Within RPBE//rev-vdW-DF2, CH2NH(ads) → CH2N(ads) + H(ads) on C54-TiSi2(131) (Si/Ti termination, a < b < c) (remark: not checked against measurements) is found to have a reaction energy (each species adsorbed separately) of -0.10 eV.
Within RPBE//rev-vdW-DF2, the bond scission of adsorbed CH3C(O)O that gives CH2C(O)O* and H* on molybdenum (110) (remark: not checked against measurements) is found to have a reaction energy (each species adsorbed separately) of -0.08 eV.
Within r2SCAN+rVV10, the reaction MoO2Cl2 → MoO2Cl* + Cl* at a full inhibitor layer of (dimethylamino)trimethylsilane (bound by SiMe3(NMe2) → SiC5H14N* + ½ H2; 1.9 per nm²), less one molecule per cell, on clean Ru(0001) surface (simulation cell cross-section 1.57 nm²) (remark: not checked against measurements) is found to have a reaction energy (from the separated reactants to the adsorbed products) of -3.80 eV.
The reaction H* + H* → H2(g) (recombinative desorption; both atoms leave one Si atom) with both atoms from the first of two neighbouring top atoms that aren't dimerised (SiH-H and SiH-H) on Si(001)-(2×1)-H surface with the in-plane lattice strained +3.0% from its unstrained value (periodic surface cell, 2.51 nm²) was studied in RPBE//r2SCAN+rVV10 (remark: not checked against measurements), where its reaction energy (to the separated products) equals 1.44 eV and its reaction energy (to the adsorbed products, before desorption) equals 1.78 eV.
Within optB88-vdW//r2SCAN+rVV10, the reaction [S]* + Hf(OiPr)4 → OiPr* + [S]Hf(OiPr)3* (Hf(OiPr)4 = tetraisopropoxohafnium) at a full inhibitor layer of butanethiol (bound by BuSH → C4H9* + S* + ½ H2; 2.7 per nm²) on clean W(110) surface (simulation cell cross-section 1.48 nm²) (remark: not checked against measurements) is found to have a reaction energy (from the separated reactants to the adsorbed products) of -0.56 eV and a reaction energy (from the separated reactants to the separated products) of 3.96 eV.
Within RPBE//rev-vdW-DF2, AlH(CH3)2F* → AlH(CH3)2* + F* on Al/Ir-terminated IrAl(110) (remark: this method puts whole depositions too far uphill; a bond is so stretched that an adsorbate may be little more than its pieces) is found to have a reaction energy (each species adsorbed separately) of 0.73 eV.
the elementary step CCHCHC(C)O* + * → CCHCHCO* + C* on Ir(211) was studied in rev-vdW-DF2 (remark: not checked against measurements), where its reaction energy (each species adsorbed separately) equals -0.11 eV.
The reaction O-H* + Hf(MeCp)2Me2 → O-Hf(MeCp)2Me* + CH4 (Hf(MeCp)2Me2 = dimethylbis(methylcyclopentadienyl)hafnium) at a full inhibitor layer of acetic acid (bound by AcOH + OH* → C2H3O2* + H2O; 3.4 per nm²) on amorphous SiO2 with 4.1 OH/nm² (simulation cell cross-section 1.45 nm²) was studied in HSE06-D3(BJ)//r2SCAN+rVV10 (remark: not checked against measurements; a spectator ligand has slipped on or left its metal; one patch of a glass that a learned potential made; the slab has a lower form), where its reaction energy (from the separated reactants to the adsorbed products) equals 0.28 eV.